monoclinic HfO2, F-vacancy pair (F(O)–V(O)), charge 0, spin 1/2, on the O site with 4 Hf at a mean 2.20 Å and the O site with 3 Hf at a mean 2.08 Å, about C1 symmetry, nucleus: O with 4 Hf at 2.11 to 2.25 Å, 3.92 Å from the atom with the most spin | HSE06 | net p spin on the atom (in its PAW sphere): 0.012 electrons
α-quartz SiO2 (space group P3_221, trigonal), Ga-N pair (Ga(Si)–N(O)), charge 0, spin 1, about C1 symmetry, nucleus: O with 2 Si at 1.59 to 1.62 Å, 2.63 Å from the atom with the most spin | HSE06 | net p spin on the atom (in its PAW sphere): 0.028 electrons